Q: What does HSE06 on r²SCAN geometries give for P-4m2 Si3Ge doped with 1.5×10²¹ cm⁻³ As (12.5% of the Ge sites) (non-SOC calculation, ordered alloy host at its undoped r2SCAN lattice constants, periodic neutral impurity array) (remark: this method missed its lab check; the sampled k-points may miss some valleys)?
A: The electron optical effective mass (undoped host, same electron concentration, jellium background) is 0.438 m₀ and the bare plasma energy of the jellium-doped host at the same electron density is 2.18 eV.

Q: What does ωB97M-V//PBE0-D3(BJ) give for the gas-phase reaction GaMe2(NEt2) → GaMe2 + NEt2 (remark: not checked against measurements)?
A: The enthalpy of bond dissociation at 298 K is 327.7 kJ mol⁻¹, the free energy change ΔG for the reaction at 298 K, 1 bar is 271 kJ mol⁻¹, the free energy change ΔG for the reaction at 500 K, 1 bar is 232 kJ mol⁻¹ and the free energy change ΔG for the reaction at 700 K, 1 bar is 193 kJ mol⁻¹.

Q: What does r2SCAN meta-GGA give for Zn at a Σ = 11 (332)[1-10] symmetric tilt GB in body-centred cubic Mo (one solute per 0.93 nm² of boundary area) (remark: only its sign was checked against measurements)?
A: The Rice-Wang change in cleavage work per impurity atom (negative when embrittling), impurity at its minimum-energy site on either cleaved surface is -0.77 eV and the change in work of separation per area, solute in the most favourable surface site on either side of the fracture is -0.13 J/m².

Task: estimate the RPBE//rev-vdW-DF2 result for the reaction H2* → 2 H* on Cu(111) (remark: not checked against measurements).
Answer: reaction energy E_rxn, non-interacting separate adsorbates -0.19 eV

Q: What does LAK on r²SCAN geometries give for 3C-SiC (F-43m) with Bi on 6.25% of the C sites (3.0×10²¹ cm⁻³) (periodic array of neutral dopants, at the undoped r2SCAN lattice, no spin-orbit coupling) (remark: not checked against measurements)?
A: The impurity potential seen by electrons 0.00 eV from EC at a crystal momentum transfer of 1.44 Å⁻¹ (rms matrix element × V_cell) is 190 eV Å³.

Task: estimate the r2SCAN meta-GGA result for an O atom (bonded to 1 In, 1 Ga and 2 Zn; 2.64 Å from the defect) at an O vacancy holding one H (charge -1; as H on metal; the missing O was bonded to 2 Ga and 2 Zn; nearest metals Zn at 1.3 Å, Zn at 1.6 Å, Ga at 2.3 Å, In at 2.8 Å and Ga at 3.2 Å) in a-InGaZnO4 obtained at a quenching rate of 3 K ps⁻¹ (remark: not checked against measurements; a learned potential made the glass; it may ionize in a larger cell; metals trap two of the electrons, and in HSE06 such forms are almost never as stable as charge +1; without the cell's charged background, about 0.2 eV higher per unit of positive charge; with the core hole its sign may differ).
Answer: initial-state O 1s core-level binding energy shift relative to the O average in the defect-free film 0.05 eV and initial-state contribution to the O 1s binding energy shift, referenced to the same atom with no defect present -0.11 eV

Q: What does r2SCAN meta-GGA give for the Cu_Pb defect in PZT 50/50 in R3m, No. 160 (at the 3a Wyckoff position with 9 O nearest neighbours, average distance 2.77 Å) (remark: the spin is unsure; a lower state may be missing)?
A: The number of unpaired electrons in the -3 charge state is 0.0.

Q: What does rev-vdW-DF2 give for a parallel bilayer of SnS2 on H-MoTe2 in AbA CaB stacking (sites lettered from the bottom, anions in capitals, strained to a common lattice) (remark: not checked against measurements; rough, as the gap is nearly or fully closed)?
A: The valence band edge referenced to the upper vacuum level is -5.398 eV and the conduction band minimum relative to the top vacuum level is -5.393 eV.

Q: What does r²SCAN + Boltzmann transport with a constant mean free path give for SrPd2Bi2 in P2_1/m, No. 11 (r2SCAN-relaxed structure, b < a < c) (remark: this method missed its lab check; without dispersion, so weakly bound layers or chains may lie too far apart; a component's sign depends on the scattering that is assumed; so anisotropic that a polycrystal's value can lie far from the mean)?
A: The ordinary Hall coefficient R0 in the weak-field limit at 295 K, averaged over directions (negative for electron-like carriers) is 2.14 ×10⁻¹⁰ m³/C.

Task: estimate the HISS result for an O vacancy near the interface of amorphous Al2O3 on amorphous SiO2 (3.1 Å into the amorphous SiO2 from interface 1, at a site bonded to 2 Si) (remark: one site in one model; includes a wider rearrangement of the stack; the same calculation in HSE06 missed its lab check).
Answer: defect level (+2/0) above EV of a-Al2O3 2.60 eV

Task: estimate the r²SCAN on r²SCAN+rVV10 geometries result for an N atom (bonded to 2 C and Al, and to Si of the surface) of intact adsorbed Al(NMe2)3 on amorphous SiO2 with 4.1 OH per nm² (coverage 0.69 per nm²) (remark: one small patch, and a learned potential made the glass; the surface is metastable, as it has a lower form; at best metastable, as a reacted form is lower).
Answer: ground-state partial charge on N from Bader analysis -1.51 e, q_Bader(N) with the core hole (hole charge included) -1.33 e and Bader electrons gained by the adsorbate upon core-hole creation (overestimates the charge transfer) 0.16

Task: estimate the RPBE on PBEsol geometries result for substitutional W on the Ru site at a prismatic ⟨a⟩ edge dislocation in ruthenium in P6_3/mmc, No. 194 (1/3⟨11-20⟩(1-100) slip system, line direction ξ = [0001], 1 defect per 8.5 Å of line length) (remark: the same calculation in r2SCAN missed its lab check in other metals).
Answer: Eb to the dislocation, positive if attractive 0.38 eV

Task: estimate the rev-vdW-DF2 result for HfCp(NMe2)3 adsorbed on TiN(111), with a full layer of NH in the places of the next N (coverage 0.68 per nm², intact) (remark: not checked against measurements; an idealized termination).
Answer: electronic adsorption energy ΔE_ads, exothermic negative -0.72 eV

Q: What does ωB97M-V//ωB97X-D3(BJ) give for gaseous ZrMeF2⁻ (singlet, anion of: difluoro(methyl)zirconium)?
A: The singlet–triplet electronic energy gap (ET − ES) is 0.44 eV.

Q: What does HSE06 hybrid DFT give for interstitial F in C in Fd-3m (remark: a lower state may be missing; not converged with the cell's size; the host's gap may be too narrow; this method missed its lab check)?
A: The acceptor level (−1/0) above Ev is 5.01 eV and the acceptor level (−1/0) below Ec is 0.29 eV.

Task: estimate the r2SCAN meta-GGA result for an O atom (bonded to 1 In, 1 Ga and 1 Zn; 3.32 Å from the defect) at interstitial H (charge -1; as H on metal; nearest metals In at 1.8 Å, In at 2.6 Å, In at 3.2 Å, In at 3.4 Å and Ga at 3.4 Å) in non-crystalline In–Ga–Zn oxide with [In]:[Ga]:[Zn] = 1:2:1 (remark: such values missed their lab check; a learned potential made the glass; usually not the lowest form at this charge).
Answer: electric quadrupole coupling constant C_Q of the O-17 nucleus 4.76 MHz and quadrupole asymmetry parameter η 0.43

Task: estimate the HISS result for the Vac_Ge–Sb_Si pair in zinc blende Si0.5Ge0.5 (chemically ordered alloy, total spin moment of 1 μ_B in the 0 charge state and 0 μ_B in the -1 charge state) (remark: the same atoms are lower as another defect; may be a broken-symmetry spin state; it has rearranged away from the named sites).
Answer: total mass-weighted distortion ΔQ (0/-1) 9.54 amu^½ Å and max. atomic displacement, 0/-1 0.69 Å

Task: estimate the r²SCAN-D4/SMD//B3LYP-D4 result for aqueous-phase Zr–O bond scission via O-attack of NH2OH on the ZrO2 model cluster Zr(OH)3-OZr(OH)3 (direct reaction in 1 M etchant without forming an adduct, 3 extra explicit solvent waters) (remark: this method missed its lab check; the change with temperature is unreliable; the metal has fewer neighbors than in many solids, so may react far more easily than its film; the metal may hold too few waters; ωB97M-V's barriers on metals are below measured ones; forms with a further bridge, which can be much lower, were left out).
Answer: log10 of the pseudo-first-order Eyring rate constant per bond in s⁻¹ at 80 °C and 1 mol/L etchant 5.9

Q: What does r2SCAN meta-GGA give for the (111) fcc Cu/(001) B20 RhSi heterojunction (listed bottom to top, common cell with 15:4 surface unit cells, peak strain 2.4%, successive crystals' close-packed directions rotated 6°) (remark: this method missed its lab check; an idealized interface)?
A: The work of adhesion between lower copper and upper RhSi is 2.25 J/m².

Task: estimate the r2SCAN meta-GGA result for an In atom (bonded to 6 O; 3.88 Å from the defect) at an O vacancy holding one H (charge +1; as H on metal; the missing O was bonded to 1 Ga and 3 Zn; nearest metals Ga at 1.7 Å, Zn at 2.1 Å, Zn at 2.1 Å, Zn at 2.3 Å and Ga at 3.0 Å) in amorphous In-Ga-Zn oxide (In:Ga:Zn = 1:3:2) (remark: such values missed their lab check, which had only other elements; a learned potential made the glass).
Answer: indium-115 quadrupolar coupling C_Q 283 MHz and quadrupole asymmetry parameter η 0.86

Task: estimate the HSE06 on r²SCAN geometries result for an O atom (bonded to 1 In, 1 Ga and 2 Zn; to 2 In and 2 Zn without the defect; 2.46 Å from the defect) at interstitial H (charge -1; as H on metal; nearest metals In at 1.8 Å, In at 1.9 Å, Zn at 2.2 Å, Zn at 2.9 Å and Zn at 3.2 Å) in non-crystalline In–Ga–Zn oxide with [In]:[Ga]:[Zn] = 1:1:2 (remark: such values missed their lab check; a learned potential made the glass; usually not the lowest form at this charge; includes a lasting rearrangement of the glass).
Answer: electric quadrupole coupling constant C_Q of the O-17 nucleus 3.72 MHz

Task: estimate the ωB97M(2)//PBE0-D3(BJ) result for the gas-phase reaction AlMe2(iBu) → AlHMe2 + Me2C=CH2 (remark: not checked against measurements).
Answer: reaction enthalpy ΔHr at T = 298 K 104.0 kJ mol⁻¹

Q: What does ωB97M-V/SMD//B3LYP-D4 give for aqueous In–As hydrolysis (cluster: In(OH)2(H2O)-AsH2, model for: InAs, reagent: H2O, assisting species: NH3) (extra explicit waters: 3, etchant: 1 M, path: new group binds to the metal first) (remark: this method missed its lab check; the metal has fewer neighbors than in many solids, so may react far more easily than its film; the metal may hold too few waters; ωB97M-V's barriers on metals are below measured ones)?
A: The free energy of activation ΔG_act (25 °C, max. rise from reactants or any prior minimum) is 110.9 kJ mol⁻¹ and the log10 of the pseudo-first-order Eyring rate constant per bond in s⁻¹ at 25 °C and 1 mol/L etchant is -6.6.

Task: estimate the r²SCAN-D4//ωB97X-D3(BJ) result for gaseous Rh(iPr-amd) (name: (N,N'-diisopropylacetamidinato)rhodium) (remark: a ground state's spin is unsure).
Answer: singlet–triplet electronic energy gap (ET − ES) 0.06 eV